Simulation summary

orthorhombic La3Y3Si4 (Amm2, orthorhombic) by DFT (r2SCAN) => magnetic moment 0.11 μ_B/atom